| Formula | System | Functional | Remark | Result |
|---|---|---|---|---|
| H interstitial near the amorphous Al2O3/amorphous InGaZn4O7 interface | 3.9 Å into the amorphous Al2O3 from interface 1, bonded to 1 O at charge +1, bonded to 2 Al at charge -1 | r2SCAN meta-GGA | one site in one model; a metastable level in HSE06; the same calculation in HSE06 missed its lab check | transition level above valence band of amorphous InGaZn4O7 (0/-1) 0.97 eV |
| H-decorated O vacancy near the interface of amorphous HfO2 on amorphous InGaZn4O7 | 1.8 Å into the amorphous HfO2 from interface 1 | TASK | one site in one model; one charge is only metastable; the passivant doesn't stay bonded at the defect; includes a wider rearrangement of the stack; the same calculation in HSE06 missed its lab check | transition level above valence band of amorphous InGaZn4O7 (+3/+2) 4.60 eV; transition level above valence band of amorphous InGaZn4O7 (+3/+1) 2.55 eV |